{"compound": "monoclinic CePbLi₂Se₄", "space_group": "#10", "method": "r²SCAN", "electron mass (along b) [m_e]": 6.9}
{"compound": "monoclinic AgNa₃F₆", "space_group": "#14", "method": "r²SCAN", "field gradient Vzz (Ag) [×10²¹ V/m²]": -0.74, "field gradient's asymmetry (Ag)": 0.22}
{"compound": "Mg2Si", "space_group": "Fm-3m", "method": "r2SCAN shifted to the HSE06 gap", "direct absorption at 589 nm [per μm]": 0.00, "efficiency of an ideal solar cell 0.5 μm thick by direct absorption [%]": 1.2}
{"compound": "trigonal Rh₂PdTe₆", "space_group": "#162", "method": "r2SCAN+rVV10", "states at the Fermi level per eV per atom of its element (Pd 4d)": 0.13, "states at the Fermi level per eV per atom of its element (Rh 4d)": 0.28, "states at the Fermi level per eV per atom of its element (Te 5s)": 0.015, "states at the Fermi level per eV per atom of its element (Te 5p)": 0.45}